Computed values

When CaZnP in C2/m (+3% uniaxial strain along [010]) is calculated with HSE06, the lattice constant a is 9.826 Å, the lattice constant b is 4.195 Å, the lattice constant c is 6.419 Å, the density is 3.484 g/cm³, the mean distance to the nearest neighbour is 2.638 Å and the shortest distance from Ca to its first shell of neighbours is 2.878 Å.
We ran HISS on ZnCuP₂O₇ in P1 and found that its volume is 11 Å³ per atom.